PtCl2(CO)* → PtCl2* + CO* step on the Si-terminated PtSi(011) surface, indexed with b < a < c by rev-vdW-DF2 → r(Pt···C) of the scissile bond in the transition structure 3.65 angstrom, magnitude of the TS imaginary frequency with the slab atoms held fixed 35 cm^-1, net Bader charge of the adsorbate at the transition state -1.26 e, ΔE_ZPE‡ for the forward reaction -0.08 eV